Compound	Method	Remark	0 K bond dissociation energy [eV]
vapor-phase elimination of atomic I from SiBrI3 to give SiBrI2	CCSD(T)//ωB97X-D3(BJ)	not checked against measurements	2.79
gas-phase dissociation AlMe2(PH3) → AlMe2 + PH3	ωB97M-V//ωB97X-D3(BJ)	not checked against measurements	0.32